Calculations on a N atom occupying an O lattice site (NO) in K₃WO₃F₃ (space group R3) (site fraction 1/9) with PBEsol yield a total spin moment per cell of 1 Bohr magnetons and a largest atomic spin magnetic moment of 0.549 Bohr magnetons.